DFT results

Within LAK on r²SCAN geometries, a Zn atom (neighbours O at 1.98, 1.99, 1.99 and 2.08 Å; H at 1.83 Å; nearest metal Zn at 2.91 Å; 1.83 Å from the defect) at interstitial H (charge -1; as H on metal; nearest metals Zn at 1.8 Å, In at 1.9 Å, In at 2.3 Å, Zn at 2.8 Å and Zn at 3.2 Å) in amorphous In-Zn oxide (In:Zn = 1:2) (remark: such values missed their lab check; a learned potential made the glass; usually not the lowest form at this charge; includes a lasting rearrangement of the glass) is found to have a quadrupole coupling C_Q of ⁶⁷Zn of -13.3 MHz and a field-gradient asymmetry η of 0.71.

Within LAK on r²SCAN geometries, a Zn atom (bonded to 4 O; 2.81 Å from the defect) at interstitial H (charge +1; as a hydroxyl; nearest metals Zn at 2.4 Å, Ga at 2.5 Å, Zn at 2.6 Å, Ga at 2.6 Å and Zn at 2.8 Å) in amorphous Ga-Zn oxide (Ga:Zn = 1:5) (remark: such values missed their lab check; a learned potential made the glass) is found to have a quadrupole coupling C_Q of ⁶⁷Zn of 21.8 MHz.

A Zn atom (bonded to 4 O at 1.97 to 2.09 Å) in amorphous In-Ga-Zn oxide (In:Ga:Zn = 1:3:6) (defect-free, quenched sample 8) was studied in HSE06 on r²SCAN geometries (remark: such values missed their lab check; a learned potential made the glass), where its quadrupole coupling C_Q of ⁶⁷Zn equals 18.0 MHz.

Within r²SCAN, a Zn atom (bonded to 4 O at 1.95 to 2.13 Å) in InGaZnO$_4$ (amorphous, quench rate = 3 K/ps) (defect-free quenched configuration #6) (remark: such values missed their lab check; a learned potential made the glass) is found to have a quadrupole coupling C_Q of ⁶⁷Zn of -18.6 MHz and a field-gradient asymmetry η of 0.58.

Within LAK on r²SCAN geometries, a Zn atom (bonded to 4 O; 3.42 Å from the defect) at interstitial H (charge -1; as H on metal; nearest metals In at 1.8 Å, In at 1.9 Å, Zn at 2.7 Å, Zn at 3.4 Å and In at 3.4 Å) in amorphous indium gallium zinc oxide with an atomic ratio of In:Ga:Zn = 5:1:3 (remark: such values missed their lab check; a learned potential made the glass; usually not the lowest form at this charge; includes a lasting rearrangement of the glass) is found to have a quadrupole coupling C_Q of ⁶⁷Zn of -18.4 MHz.

Within LAK on r²SCAN geometries, a Zn atom (bonded to 4 O; 2.52 Å from the defect) at an O vacancy holding one H (charge +1; as H on metal; the missing O was bonded to 2 In and 2 Zn; nearest metals Zn at 2.0 Å, In at 2.1 Å, In at 2.4 Å, Zn at 2.5 Å and Zn at 3.5 Å) in amorphous In-Ga-Zn oxide (In:Ga:Zn = 2:1:3) (remark: such values missed their lab check; a learned potential made the glass) is found to have a quadrupole coupling C_Q of ⁶⁷Zn of 28.1 MHz.

A Zn atom (bonded to 4 O; 3.85 Å from the defect) at an O vacancy holding one H (charge +1; as H on metal; the missing O was bonded to 2 In and 2 Zn; nearest metals Zn at 2.0 Å, Zn at 2.0 Å, In at 2.2 Å, In at 2.9 Å and Zn at 3.2 Å) in amorphous In-Zn oxide (In:Zn = 1:5) was studied in r²SCAN (remark: such values missed their lab check; a learned potential made the glass), where its quadrupole coupling C_Q of ⁶⁷Zn equals 15.5 MHz and its field-gradient asymmetry η equals 0.75.

Within r²SCAN, a Zn atom (bonded to 4 O at 1.95 to 2.18 Å) in a-In-Zn-O (cation ratio In:Zn = 1:3) (defect-free quenched configuration #5) (remark: such values missed their lab check; a learned potential made the glass) is found to have a quadrupole coupling C_Q of ⁶⁷Zn of -24.6 MHz and a field-gradient asymmetry η of 0.75.

A Zn atom (bonded to 4 O; 3.71 Å from the defect) at an O vacancy holding one H (charge +1; as H on metal; the missing O was bonded to 2 Ga and 1 Zn; nearest metals Ga at 1.9 Å, Ga at 1.9 Å, Zn at 2.3 Å, Zn at 3.6 Å and Zn at 3.7 Å) in amorphous indium gallium zinc oxide with an atomic ratio of In:Ga:Zn = 1:4:1 was studied in LAK on r²SCAN geometries (remark: such values missed their lab check; a learned potential made the glass; the sign means little, as η is near 1), where its quadrupole coupling C_Q of ⁶⁷Zn equals -17.6 MHz.

Within r²SCAN, a Zn atom (bonded to 4 O; 3.77 Å from the defect) at an O vacancy (charge +2; the missing O was bonded to 2 Ga and 2 Zn; nearest metals Ga at 1.9 Å, Zn at 2.2 Å, Zn at 2.3 Å, Ga at 3.3 Å and Zn at 3.6 Å) in a-Ga-Zn-O (cation ratio Ga:Zn = 1:1) (remark: such values missed their lab check; a learned potential made the glass; includes a lasting rearrangement of the glass) is found to have a quadrupole coupling C_Q of ⁶⁷Zn of -29.3 MHz and a field-gradient asymmetry η of 0.86.

A Zn atom (bonded to 4 O at 1.95 to 2.05 Å) in a-In-Zn-O (cation ratio In:Zn = 1:1) (defect-free quenched configuration #7) was studied in r²SCAN (remark: such values missed their lab check; a learned potential made the glass; the sign means little, as η is near 1), where its quadrupole coupling C_Q of ⁶⁷Zn equals 16.7 MHz and its field-gradient asymmetry η equals 0.90.

A Zn atom (bonded to 4 O; 3.93 Å from the defect) at an O vacancy (charge 0; the missing O was bonded to 2 Ga and 1 Zn; nearest metals Ga at 1.4 Å, Ga at 1.7 Å, Zn at 2.3 Å, Ga at 3.1 Å and Ga at 3.1 Å) in a-Ga-Zn-O (cation ratio Ga:Zn = 2:1) was studied in r²SCAN (remark: such values missed their lab check; a learned potential made the glass), where its quadrupole coupling C_Q of ⁶⁷Zn equals 20.9 MHz and its field-gradient asymmetry η equals 0.33.

Within r²SCAN, a Zn atom (bonded to 5 O; 3.40 Å from the defect) at an O vacancy holding one H (charge -1; as H on metal; the missing O was bonded to 1 Ga and 2 Zn; nearest metals Ga at 1.6 Å, Zn at 1.7 Å, Zn at 2.3 Å, Zn at 3.1 Å and Zn at 3.2 Å) in amorphous indium gallium zinc oxide with an atomic ratio of In:Ga:Zn = 1:1:4 (remark: such values missed their lab check; a learned potential made the glass; metals trap two of the electrons, and in HSE06 such forms are almost never as stable as charge +1) is found to have a quadrupole coupling C_Q of ⁶⁷Zn of -19.9 MHz and a field-gradient asymmetry η of 0.88.

A Zn atom (bonded to 4 O; 3.68 Å from the defect) at an O vacancy holding two H (charge 0; as two H on metals; the missing O was bonded to 2 Ga and 1 Zn; nearest metals Ga at 1.6 Å, Ga at 2.1 Å, Zn at 2.1 Å, Ga at 3.2 Å and In at 3.5 Å) in amorphous In-Ga-Zn oxide (In:Ga:Zn = 10:1:1) was studied in HSE06 on r²SCAN geometries (remark: such values missed their lab check; a learned potential made the glass; includes a lasting rearrangement of the glass), where its quadrupole coupling C_Q of ⁶⁷Zn equals 23.0 MHz.

A Zn atom (bonded to 4 O; 3.52 Å from the defect) at an O vacancy (charge 0; the missing O was bonded to 1 In, 1 Ga and 2 Zn; nearest metals Zn at 1.8 Å, In at 1.9 Å, Zn at 1.9 Å, Ga at 2.5 Å and Zn at 3.4 Å) in amorphous indium gallium zinc oxide with an atomic ratio of In:Ga:Zn = 1:1:2 was studied in LAK on r²SCAN geometries (remark: such values missed their lab check; a learned potential made the glass; the sign means little, as η is near 1), where its quadrupole coupling C_Q of ⁶⁷Zn equals -12.5 MHz.

Within HSE06 on r²SCAN geometries, a Zn atom (bonded to 4 O; 2.34 Å from the defect) at interstitial H (charge -1; as a hydroxyl; nearest metals Zn at 2.3 Å, Zn at 2.4 Å, In at 2.4 Å, Zn at 2.5 Å and Ga at 3.3 Å) in amorphous In-Ga-Zn oxide (In:Ga:Zn = 2:1:2) (remark: such values missed their lab check; a learned potential made the glass; it may ionize in a larger cell; metals trap two of the electrons, and in HSE06 such forms are almost never as stable as charge +1) is found to have a quadrupole coupling C_Q of ⁶⁷Zn of -15.2 MHz.